Computed values

[r²SCAN] Ca2ScRh5Ge2 (P4/mbm): avg. Bader vol. (Ca) = 12.4 Å³, avg. Bader vol. (Sc) = 10.8 Å³, avg. Bader vol. (Rh) = 21.8 Å³, avg. Bader vol. (Ge) = 13.6 Å³
[r2SCAN+U] BaCr(AsO4)2 (C2/m, monoclinic): avg. Bader vol. (Ba) = 25.1 Å³, avg. Bader vol. (Cr) = 6.7 Å³, avg. Bader vol. (As) = 7.9 Å³, avg. Bader vol. (O) = 15.1 Å³
[r²SCAN] Ti3MoIr2 (P4/mmm, tetragonal): avg. Bader vol. (Ti) = 9.3 Å³, avg. Bader vol. (Mo) = 19.4 Å³, avg. Bader vol. (Ir) = 21.6 Å³
[r2SCAN+rVV10] SrAlSb2 (C2/c, monoclinic): avg. Bader vol. (Sr) = 22.9 Å³, avg. Bader vol. (Al) = 10.6 Å³, avg. Bader vol. (Sb) = 47.9 Å³
[r²SCAN] Ti4GaCN2 (P6_3/mmc, hexagonal): avg. Bader vol. (Ti) = 8.7 Å³, avg. Bader vol. (Ga) = 21.0 Å³, avg. Bader vol. (C) = 12.2 Å³, avg. Bader vol. (N) = 11.4 Å³
[r2SCAN+rVV10] SrCa3Pd (Pmn2_1, orthorhombic): avg. Bader vol. (Sr) = 31.8 Å³, avg. Bader vol. (Ca) = 32.1 Å³, avg. Bader vol. (Pd) = 63.5 Å³
[r2SCAN+U] LiMo2O3(PO4)2 (P21/m): avg. Bader vol. (Li) = 3.2 Å³, avg. Bader vol. (Mo) = 9.2 Å³, avg. Bader vol. (P) = 2.8 Å³, avg. Bader vol. (O) = 15.4 Å³
[r2SCAN+U] Na2Cu2Si4O11·2H2O (P-1, triclinic): avg. Bader vol. (Na) = 8.3 Å³, avg. Bader vol. (Cu) = 9.9 Å³, avg. Bader vol. (H) = 2.5 Å³, avg. Bader vol. (Si) = 2.8 Å³, avg. Bader vol. (O) = 16.1 Å³
[r²SCAN] Nd3TaO7 (Cmcm, orthorhombic): avg. Bader vol. (Nd) = 16.5 Å³, avg. Bader vol. (Ta) = 9.1 Å³, avg. Bader vol. (O) = 14.5 Å³
[r²SCAN] FeSn (C2/m, monoclinic): avg. Bader vol. (Fe) = 13.5 Å³, avg. Bader vol. (Sn) = 22.2 Å³
[r2SCAN+U] CrSiF6 (P-1, triclinic): avg. Bader vol. (Cr) = 10.6 Å³, avg. Bader vol. (Si) = 2.3 Å³, avg. Bader vol. (F) = 13.5 Å³
[r²SCAN] SrCaCuSi3 (Fmmm, orthorhombic): avg. Bader vol. (Sr) = 18.7 Å³, avg. Bader vol. (Ca) = 14.6 Å³, avg. Bader vol. (Cu) = 19.9 Å³, avg. Bader vol. (Si) = 25.2 Å³
[r2SCAN+U] Tl2Mn(H2P2O7)2·2H2O (P-1, triclinic): avg. Bader vol. (Tl) = 31.5 Å³, avg. Bader vol. (Mn) = 10.0 Å³, avg. Bader vol. (H) = 1.5 Å³, avg. Bader vol. (P) = 2.9 Å³, avg. Bader vol. (O) = 17.2 Å³
[r2SCAN+rVV10] C14H13IN2O3 (P-1, triclinic): avg. Bader vol. (C) = 10.0 Å³, avg. Bader vol. (H) = 6.2 Å³, avg. Bader vol. (O) = 14.5 Å³, avg. Bader vol. (N) = 11.0 Å³, avg. Bader vol. (I) = 45.5 Å³
[r²SCAN] AgIr5S8 (F-43m, cubic): avg. Bader vol. (Ag) = 20.4 Å³, avg. Bader vol. (Ir) = 17.0 Å³, avg. Bader vol. (S) = 18.0 Å³
[r²SCAN] HfTiNi4 (F-43m, cubic): avg. Bader vol. (Hf) = 13.5 Å³, avg. Bader vol. (Ti) = 10.5 Å³, avg. Bader vol. (Ni) = 13.3 Å³